bare Cu(100), F atom (bonded to C; one of 6 alike) of intact adsorbed hexafluoroacetylacetone (enol), coverage 0.99 per nm² by r2SCAN on r2SCAN+rVV10 geometries -> Bader charge of F (ground state) -0.68 e, Bader charge of F (with the core hole, counting its charge) 0.03 e, adsorbate's gain of Bader electrons with the core hole (which overstates the charge transfer) 0.46, range of the initial-state F 1s shifts over the like atoms (highest less lowest) 0.47 eV
zirconium disilicide (No. 63), vacancy-mediated migration of osmium, on Zr's site, paired with a vacancy of Zr, axes c < a < b, rich limits set by the pure elements or spontaneous vacancies, ignoring other compounds by r2SCAN meta-GGA (remark: this method missed its lab check; an upper bound; diffusion in real samples may be far faster) -> activation energy of diffusion with equilibrium vacancies (Zr-rich) 6.64 eV, activation energy of diffusion with equilibrium vacancies (Si-rich) 5.05 eV
aqueous conversion of [Ir(C6H5N3)(OH)(H2O)4]²⁺ (octahedral, singlet, ligand bound by 1 ring N, protonated at ring N) to [Ir(C6H4N3)(H2O)5]²⁺ (octahedral, singlet, ligand bound by 1 ring N), balanced by liquid water; ligand, in any protonation state: benzotriazole by ωB97M-V/SMD//B3LYP-D4 with 12 explicit outer waters and a learned potential's vibrations (remark: not checked against measurements; unsure by about 10 kJ/mol) -> standard Gibbs energy change at 25 °C 9.0 kJ/mol
a-InGaZnO (In:Ga:Zn = 5:1:3), O atom (bonded to 1 Ga and 2 Zn; 1.67 Å from the defect) at interstitial H (charge -1; as a hydroxyl; nearest metals Zn at 2.3 Å, Zn at 2.4 Å, In at 2.5 Å, Zn at 2.7 Å and Ga at 2.8 Å) by r2SCAN meta-GGA (remark: such values missed their lab check; a learned potential made the glass; the structure isn't a minimum in HSE06; it may ionize in a larger cell; metals trap two of the electrons, and in HSE06 such forms are almost never as stable as charge +1; includes a lasting rearrangement of the glass) -> quadrupole coupling C_Q of ¹⁷O 3.68 MHz, field-gradient asymmetry η 0.45
amorphous SiO2 terminated with 2.1 OSiMe3 and 2.1 OH per nm², intact adsorbed HfF4, coverage 0.69 per nm² by r2SCAN on r2SCAN+rVV10 geometries (remark: one small patch, and a learned potential made the glass; the surface is metastable, as it has a lower form) -> shift of the vacuum level by the adsorbate (relative to the adsorbate-free surface) 0.50 eV
monoclinic ZrO2 (P21/c), C on O's site next to Ca on Zr's site, charge -2, at a 3-fold site of O, C1 symmetry, atom: the defect's C, with 1 O and 3 Zr as neighbours by HSE06 at r2SCAN's lattice -> single-atom (Einstein) wavenumber (stiffest axis, with all other atoms held) 742 cm-1
beryllium oxide (No. 186), wurtzite structure, in shear on (10-10) along [-12-10], other stresses relaxed by r2SCAN meta-GGA -> strain normal to the plane (at 21% shear strain) 3.3 %, strain normal to the plane (at 24.5% shear strain) 4.1 %, strain normal to the plane (at 28% shear strain) 4.9 %, strain normal to the plane (at 31.5% shear strain) 5.6 %, strain normal to the plane (at 35% shear strain) 6.2 %
4H-SiC (P63mc), As on Si's site next to N on C's site, in its lowest form at each charge by HSE06 hybrid DFT (remark: not checked against measurements) -> transition level above the valence band top at a hydrostatic volume change of +1.5% (+1/0) 1.731 eV, transition level above the valence band top at +2% biaxial strain in the (001) plane (+1/0) 1.525 eV, transition level above the valence band top at -1% strain under uniaxial stress along [100] in the most favourable orientation (+1/0) 1.705 eV, transition level above the valence band top at +1% strain under uniaxial stress along [100] in the most favourable orientation (+1/0) 1.690 eV
H interstitial near the Al2SiO5/GaN(0001) interface, 2.3 Å into the amorphous Al2SiO5 from interface 2, the N face, (000-1), of GaN against Al2SiO5, bonded to 2 O at charge +1, bonded to 1 Al at charge -1 by HSE06 hybrid DFT (remark: one site in one model; this method missed its lab check; includes rebonding) -> mass-weighted displacement ΔQ between the charge states (+1/-1) 9.8 amu^½ Å
aqueous conversion of [Fe(C2H5O7P2)(H2O)4]⁻ (octahedral, quintet, ligand bound by 2 phosphoryl O, protonated at alcohol O and phosphoryl O) to [Fe(C2H5O7P2)(H2O)3]⁻ (trigonal bipyramidal, quintet, ligand bound by 2 phosphoryl O, protonated at alcohol O and phosphoryl O), balanced by liquid water; ligand, in any protonation state: 1-hydroxyethane-1,1-diphosphonate by PBE0-D3(BJ)/SMD//B3LYP-D4 with no outer waters (remark: not checked against measurements) -> standard Gibbs energy change at 25 °C 14.5 kJ/mol
HfZrO4 (P-1), Pt on Hf's site, an ordered alloy by DD-RSH-CAM (remark: spin-orbit coupling matters here, and is left out; less sure for a partly filled d or f shell; a charge may not be stable; the carriers may be the host's own) -> transition level above valence band (+2/+1) 0.03 eV, transition level below conduction band (+2/+1) 6.50 eV
β-Si3N4(0001) with 6.0 NH2 and 6.0 NH per nm², reaction N-Ti(NMe2)3* + NH3 + NH3 → N-Ti(NH2)(NMe2)2* + HNMe2 + NH3 (co-reactant's ligand exchange; following N-H* + Ti(NMe2)4 → N-Ti(NMe2)3* + HNMe2; the grafted Ti is bonded to one NH of the surface), 1.50 nm² cell by RPBE//r2SCAN+rVV10 (remark: r2SCAN+rVV10 missed its lab check on barriers) -> activation barrier (from the adsorbed state) 1.49 eV, transition-state energy (relative to the separated reactants) 1.75 eV, reverse barrier (from the adsorbed products) 0.93 eV, overall barrier (largest rise from any state to a later one, desorption included) 1.75 eV
pristine bixbyite-type In2O3(111), Cl atom (bonded to 2 In of the surface) of reacted HCl (split into Cl (on In) and H (on O)), coverage 0.56 per nm² by PBEsol ΔSCF on r2SCAN+rVV10 geometries (remark: its lab check passed, but had no case like this; other products may be lower) -> core-level Cl 2p3/2 binding energy (from the vacuum level of the adsorbate-free surface, calibrated to one measured line) 203.56 eV
gas-phase ion-pair formation e⁻ + Co(vtms)(CO)2(NO) → Co(vtms)(CO)2⁺ + NO⁻ + e⁻, vtms: vinyltrimethylsilane by ωB97M-V//ωB97X-D3(BJ) (remark: not checked against measurements; far from the other functionals; spin-contaminated) -> thermochemical threshold energy at 0 K 7.41 eV
amorphous Ga-Zn-O with Ga:Zn = 1:5, defect-free, quenched sample 7 by r2SCAN ΔSCF (remark: such values missed their lab check; a learned potential made the glass) -> change in the mean binding-energy difference O 1s less Ga 2p (relative to crystalline β-Ga2O3) -0.28 eV, change in the mean binding-energy difference O 1s less Zn 2p (relative to crystalline ZnO) -0.37 eV
lone Co ad-atom directly on RuAl(110), with no layer in between, unreacted with the surface by r2SCAN+rVV10 (remark: this method missed its lab check; the program warned about an electronic state; the slab's magnetism may be an artefact) -> binding energy against the free atom (positive if bound) 4.00 eV